According to r²SCAN+rVV10, the band of the O-H stretch of weakly hydrogen-bonded OH bonded to Si (the higher in wavenumber of 2 such; 2 modes per cell) at the reacting site before the step O-SiMe3* + MoO2Cl2 → O-MoO2Cl* + SiMe3Cl (earlier: SiMe3(NMe2) binds at O-H and loses NMe2 as HNMe2) on hydroxylated α-cristobalite SiO2(101) (single silanols, 4.9 OH/nm²) (lateral cell size 1.6 nm²) (remark: such values missed their lab check in r2SCAN+rVV10) has a minimum harmonic wavenumber among the band's modes of 3742 cm⁻¹ and a harmonic wavenumber of the highest mode in the band of 3760 cm⁻¹. According to r²SCAN+rVV10, the band of the rock of CH3 bonded to N (mixed with the antisymmetric deformation of CH3 bonded to N; the highest in wavenumber of 3 such; 3 modes per cell) at the reacting site after the step O-H* + Hf(NMe2)4 → O-Hf(NMe2)3* + HNMe2 on β-Si3N4(0001) with 6.0 OH and 6.0 NH per nm² (1.5 nm² cell) (remark: such values missed their lab check in r2SCAN+rVV10; the product may have lower forms) has a minimum harmonic wavenumber among the band's modes of 1282 cm⁻¹ and a harmonic wavenumber of the highest mode in the band of 1287 cm⁻¹. At the r²SCAN+rVV10 level, the band of the antisymmetric C-H stretch of CH3 bonded to O (2 modes per cell) at the reacting site after the step MeOH → OMe* + H* (MeOH dissociates at a bond to H) on Ru(0001) + 1/4 ML O (hcp hollows, 2×2) (lateral cell size 1.0 nm²) (remark: such values missed their lab check in r2SCAN+rVV10; the product may have lower forms) shows a minimum harmonic wavenumber among the band's modes of 3098 cm⁻¹ and a harmonic wavenumber of the highest mode in the band of 3104 cm⁻¹.